DFT results

Calculations on the (010) surface of Pt6Ge3Si (Amm2) (7.0 Å film) with PET-OMat-S (machine-learned potential) yield a surface energy σ of 1.0 J/m^2. With r²SCAN+SOC, we obtain for tetragonal CaLa4Zn5 (110) (P4/mmm) (5.2 Å film) (remark: doubtful: it includes the strain energy of another functional's geometry) a surface energy σ of 0.9 J/m^2. Calculations on orthorhombic Mo2CoB2 (100) (Immm) (9.4 Å film) with HSE06 (remark: doubtful: it includes the strain energy of another functional's geometry) yield a surface energy σ of 4.3 J/m^2. Calculations on the (010) surface of MoSi3C4 (Cm) (4.6 Å film) with PBEsol yield a surface energy σ of 2.2 J/m^2. Calculations on rhombohedral Cd4HgSe2Te3 (010) (R3m) (9.0 Å film) with HSEsol (remark: doubtful: it includes the strain energy of another functional's geometry) yield a surface energy σ of 0.3 J/m^2. Calculations on the (010) surface of La2NiRuO6 (P21/c) (5.6 Å film) with HSE06 (remark: doubtful: the run may have ended in a false, metastable or unconverged electronic or spin state) yield a surface energy σ of 1.3 J/m^2. Calculations on hexagonal Mg3Y3Zn2Al (10-10) (P-62m) (6.6 Å film) with LDA (remark: doubtful: it includes the strain energy of another functional's geometry) yield a surface energy σ of 1.3 J/m^2. With r²SCAN+rVV10, we obtain for the (001) surface of Pd2In (Pnma) (16.5 Å film) (remark: doubtful: it includes the strain energy of another functional's geometry) a surface energy σ of 1.6 J/m^2.